rigid-ion Morse (force field) gives SiO2 (space group P6222, No. 180) (uniaxial [0001] strain of +1%) an energy relative to the unstrained cell of 0.455 meV/atom and a uniaxial stress, positive in tension of 1.066 GPa.

GFN1-xTB (tight binding) gives ordered AlSb0.25As0.75 (space group P-43m, No. 215) (+2.25% (001) biaxial strain, out-of-plane dimension fixed) an energy relative to the unstrained cell of 9.896 meV/atom and a mean in-plane stress, positive in tension of 2.829 GPa.

MACE-MPA-0 (machine-learned potential) gives CsAuAgCl3 (space group Ama2, No. 40) ((001) plane strained biaxially by +3.6%) an energy relative to the unstrained cell of 4.148 meV/atom and a mean in-plane stress, positive in tension of 0.480 GPa.

PBEsol predicts that Ti4AlN3 (space group P63/mmc) (+2% biaxial strain in the (0001) plane, other dimensions held) has an energy relative to the unstrained cell of 13.99 meV/atom and a mean in-plane stress, positive in tension of 9.861 GPa.

RPBE predicts that cubic double perovskite Ba2YNbO6 (+1% (111) biaxial strain, out-of-plane dimension fixed) has an energy relative to the unstrained cell of 2.404 meV/atom and a mean in-plane stress, positive in tension of 2.717 GPa.

PBE gives ZrPtSi (space group F-43m, No. 216) ((001) plane strained biaxially by -0.5%) an energy relative to the unstrained cell of 0.689 meV/atom and a mean in-plane stress, positive in tension of -1.039 GPa.

PET-OMAD-S (machine-learned potential) gives MoN (space group P63/mmc, No. 194) ((0001) plane strained biaxially by +1%) an energy relative to the unstrained cell of 3.524 meV/atom and a mean in-plane stress, positive in tension of 5.685 GPa.

PBEsol predicts that 2H-CuInO2 ((11-20) plane strained biaxially by -1.6%) has an energy relative to the unstrained cell of 6.254 meV/atom and a mean in-plane stress, positive in tension of -4.401 GPa.

r2SCAN gives an ultrathin sheet of V2O5 (uniaxially strained by -1.5% along a shortest lattice vector) an energy relative to the unstrained cell of 1.141 meV/atom and a uniaxial stress, positive in tension of -0.839 N/m.

MACE-MPA-0 (machine-learned potential) predicts that ordered Sc0.5Al0.5N (space group R-3m, No. 166) ((10-10) plane strained biaxially by -1%) has an energy relative to the unstrained cell of 3.164 meV/atom and a mean in-plane stress, positive in tension of -5.167 GPa.

PET-OMAD-S (machine-learned potential) gives VMo2TaC4 (space group R3m, No. 160) ((10-10) plane strained biaxially by -1.5%) an energy relative to the unstrained cell of 7.522 meV/atom and a mean in-plane stress, positive in tension of -8.111 GPa.

GFN1-xTB (tight binding) predicts that ordered Zr0.2Ti0.8N (space group I4/m, No. 87) (uniaxial ε_[100] = +2.4%, ε⊥ = 0) has an energy relative to the unstrained cell of 6.744 meV/atom and a uniaxial stress, positive in tension of 8.386 GPa.

LDA predicts that Ru3PtRh2 (space group P3m1, No. 156) ((0001) plane strained biaxially by -2%) (remark: doubtful) has an energy relative to the unstrained cell of 23.65 meV/atom.

rigid-ion Morse (force field) predicts that tetragonal ZrO2 ((001) plane strained biaxially by -3.6%) (remark: doubtful) has an energy relative to the unstrained cell of 72.23 meV/atom and a mean in-plane stress, positive in tension of -31.00 GPa.

PET-OMat-S (machine-learned potential) gives Mg2Cd2Se3Te (space group Cm) (+2.4% biaxial strain in the (001) plane) an energy relative to the unstrained cell of 5.834 meV/atom and a mean in-plane stress, positive in tension of 1.278 GPa.

MEAM (force field) predicts that D022 VPt3 (uniaxial ε_[110] = -3%, ε⊥ = 0) has an energy relative to the unstrained cell of 18.22 meV/atom and a uniaxial stress, positive in tension of -14.10 GPa.

PBEsol predicts that Cu4In3AlO8 (space group C2/m, No. 12) ((001) plane strained biaxially by +1.5%) has an energy relative to the unstrained cell of 4.209 meV/atom and a mean in-plane stress, positive in tension of 3.696 GPa.

SevenNet-l3i5 (machine-learned potential) gives CoAgCu2Al6 (space group P3m1) (+1.6% uniaxial strain along [0001]) an energy relative to the unstrained cell of 1.119 meV/atom and a uniaxial stress, positive in tension of 1.409 GPa.

LDA predicts that an ultrathin sheet of InS (uniaxially strained in-plane by +1.6%, normal to a shortest lattice vector) has an energy relative to the unstrained cell of 1.458 meV/atom and a uniaxial stress, positive in tension of 0.934 N/m.

GFN1-xTB (tight binding) predicts that ordered W0.5Mo0.5Se2 (space group P-6m2, No. 187) ((0001) plane strained biaxially by -3.6%) (remark: doubtful: it relaxed to a cell whose proportions differ from the given one's by over 8%) has an energy relative to the unstrained cell of 29.49 meV/atom and a mean in-plane stress, positive in tension of -7.214 GPa.

PBE gives an ultrathin sheet of HfSnSe4 (uniaxially strained by -2% along a shortest lattice vector) (remark: doubtful) an energy relative to the unstrained cell of 3.448 meV/atom.

LDA predicts that K2Te (space group Fm-3m) (+1% biaxial strain in the (110) plane) has an energy relative to the unstrained cell of 0.718 meV/atom and a mean in-plane stress, positive in tension of 0.274 GPa.

PBE+D3(BJ) gives MoTeSe (space group R3m) (+3% biaxial strain in the (0001) plane, other dimensions held) an energy relative to the unstrained cell of 21.50 meV/atom and a mean in-plane stress, positive in tension of 5.189 GPa.

MACE-MPA-0 (machine-learned potential) gives Hf2ZrNbO8 (space group Pmm2, No. 25) (uniaxial [001] strain of -1.2%) an energy relative to the unstrained cell of 1.527 meV/atom and a uniaxial stress, positive in tension of -3.671 GPa.